First-principles data

When SnGeSiN4 [Pm] is calculated with DFT-PBE, the atomic volume is 13.3 Å³/atom. When GeSiO4 [C2] (external pressure of 4 GPa) is calculated with vdW-DF-cx (remark: doubtful), the hole effective mass m_h* harmonically averaged over directions is 3.464 m0. We ran DFT-PBEsol on Mo3W4 [Fmm2] (biaxially strained by -1.5% in the (001) plane) and found that its density of electronic states g(E) within roughly 0.2 eV on either side of the Fermi level is 0.539 states/eV per atom, its strain-induced change in total energy is 11.96 meV/atom and its average in-plane stress (tensile positive) is -8.399 GPa. When Ni4Pt2Fe [R-3m] is calculated with RPBE, the theoretical band gap E_g is 0.00 eV.